Simulation summary

compound; case; functional; remark; result
silicon dangling bond back-bonded to three silicon atoms near the interface of HfSiO4 with Si(001); 0.6 Å inside the Si from interface 2, where its bottom (001) surface meets HfSiO4; TASK; "one site in one model; the same calculation in HSE06 failed its lab check"; effective correlation energy U (charge 0) 0.85 eV
interstitial H near the interface of amorphous HfO2 on amorphous In3GaZn2O8; 0.1 Å into the amorphous HfO2 from interface 2, bonded to 1 O at charge +1, bonded to 1 Hf + 1 In at charge -1; r²SCAN; "one site in one model; its depth differs with its charge; the same calculation in HSE06 missed its lab check"; effective correlation energy U (charge 0) -3.80 eV
nitrogen-on-oxygen substitutional defect in amorphous indium-gallium-zinc oxide (In:Ga:Zn molar ratio of 1:3:2); at an O site with original Ga–O bond lengths of 1.87, 1.87 and 1.88 Å; HSE06 (relaxed in HSE06); "a learned potential made the glass; not checked against measurements, and a related check on crystals missed; one site in one model"; effective correlation energy U 0.75 eV
vacant O site near the boundary between non-crystalline Al2O3 and non-crystalline InGaZn4O7; mixed Al/Ga/Zn coordination (1/2/1), 1.0 Å inside a-InGaZn4O7 from interface 1; HSE06; "one site in one model; not converged with the cell's size; a lower structure may be missing; this method missed its lab check"; effective correlation energy U (charge +1) -1.33 eV
near-interface H interstitial at Al2SiO5 on GaN(0001); 5.1 Å into the GaN from interface 2, the N face, (000-1), of GaN against Al2SiO5, bonded to 1 Ga + 1 N at charge +1, bonded to 3 Ga at charge -1; HISS; "one site in one model; the same calculation in HSE06 missed its lab check"; effective correlation energy U (charge 0) -1.86 eV
O vacancy near the SiO2/4H-SiC(11-20) interface; a-SiO2 side, 2.0 Å from interface 1, site with 2 Si nearest neighbors; TASK; "one site in one model; the carrier is trapped on other atoms nearby; the same calculation in HSE06 missed its lab check"; effective correlation energy U (charge 0) 2.64 eV
nitrogen-on-oxygen substitutional defect in amorphous indium-gallium-zinc oxide (In:Ga:Zn molar ratio of 5:1:3); fourfold O site in the pristine host, with Zn at 2.10 Å and In at 2.10, 2.12 and 2.33 Å; HISS; "a learned potential made the glass; not checked against measurements, and a related check on crystals missed; a single hole may be bound too weakly; one site in one model"; effective correlation energy U 0.24 eV
N on O's site in amorphous In-Ga-Zn oxide (In:Ga:Zn = 10:1:1); at an O site originally bonded to Zn at 2.03 Å, In at 2.13 Å, In at 2.16 Å, In at 2.37 Å; HISS; "a learned potential made the glass; not checked against measurements, and a related check on crystals missed; a single hole may be bound too weakly; one site in one model; includes a lasting rearrangement of the glass"; effective correlation energy U -0.07 eV
Ga vacancy near the interface of Al2O3 on GaN(0001); in GaN, 3.4 Å from interface 1 (GaN (0001), Ga face, against Al2O3), 4 N neighbours; r²SCAN; "one site in one model; the defect moves or rebonds away from this site; includes a wider rearrangement of the stack; the same calculation in HSE06 missed its lab check"; effective correlation energy U (charge 0) 0.73 eV
nitrogen-on-oxygen substitutional defect in amorphous indium-gallium-zinc oxide (In:Ga:Zn molar ratio of 3:2:1); fourfold O site in the pristine host, with Ga at 2.00 Å and In at 2.15, 2.17 and 2.23 Å; HSE06; "a learned potential made the glass; not checked against measurements, and a related check on crystals missed; a single hole may be bound too weakly; one site in one model"; effective correlation energy U -0.11 eV
O_i near the o-HfO2(100)/a-SiO2 interface; site in a-SiO2 at 6.2 Å from interface no. 2, coordinated by 2 Si in the 0 state and by 2 Si in the -2 state; TASK; "one site in one model; the defect moves or rebonds away from this site; its depth differs with its charge; the same calculation in HSE06 missed its lab check"; effective correlation energy U (charge -1) -0.44 eV
N on O's site in amorphous In-Ga-Zn oxide (In:Ga:Zn = 2:2:1); at an O site originally bonded to Ga at 1.93 Å, In at 2.09 Å, Zn at 2.15 Å, In at 2.15 Å; r²SCAN; "a learned potential made the glass; not checked against measurements, and a related check on crystals missed; a single hole may be bound too weakly; one site in one model"; effective correlation energy U 0.46 eV
an interstitial O2 molecule in amorphous InGaZnO4 of low density (5.24 g/cm³); at a site beside a void where it rests at charge 0 as a triplet O2 molecule, with O bonded to no metal, and O bonded to no metal; DD-PBE0; "a learned potential made the glass; not checked against measurements, and a related check on crystals missed; one site in one model; includes a lasting rearrangement of the glass"; effective correlation energy U 0.38 eV
near-interfacial O_i defect in an a-HfO2/a-InGaZnO4 stack; distance to interface 1 = 1.4 Å, in a-InGaZnO4, CN(O) = 1 at q = +2, CN(Ga) = 1 and CN(Zn) = 3 at q = -2; r²SCAN; "one site in one model; includes a wider rearrangement of the stack; the defect moves or rebonds away from this site; the same calculation in HSE06 missed its lab check"; "effective correlation energy U (charge 0) 1.32 eV; effective correlation energy U (charge -1) -0.26 eV"
an S vacancy near the interface of amorphous HfO2 on monolayer MoS2; 1.5 Å into the monolayer MoS2 from interface 2, at a site bonded to 3 Mo; TASK; "one site in one model; a broken-symmetry spin state; the same calculation in HSE06 missed its lab check"; "effective correlation energy U (charge 0) 1.27 eV; effective correlation energy U (charge -1) 0.52 eV"
substitutional N at the O site in amorphous Ga2O3; at an O site with original Ga–O bond lengths of 1.86, 1.89 and 1.96 Å; HSE06 (relaxed in HSE06); "a learned potential made the glass; not checked against measurements, and a related check on crystals missed; one site in one model"; effective correlation energy U 0.35 eV